DFT results

Crystal  Symmetry  Method  Shear modulus (VRH average) [GPa]  Hill-averaged Young's modulus [GPa]  ν_VRH  Polycrystalline P-wave velocity [km s⁻¹]  Polycrystalline transverse sound velocity [km s⁻¹]  Debye temperature from elastic constants [K]
Y4As3Sb  Cmmm  PET-MAD-S 1.6 (machine-learned potential)  46.83  114.6  0.223  4.833  2.885  321.3